## [Cr(H2PO4)2(H2O)4]⁺(aq), octahedral, quartet, ligand bound by 2 phosphoryl O, protonated at phosphoryl O ×4; ligand, in any protonation state: phosphate
ωB97M-V/SMD//B3LYP-D4 with no outer waters results
smallest Wiberg bond order of the Cr–O–P bonds to the ligand: 0.46
max WBI(Cr–O_phosphoryl) to the ligand: 0.47
minimum chromium–water Wiberg bond index: 0.32
Cr–H₂O Wiberg bond order (highest value): 0.35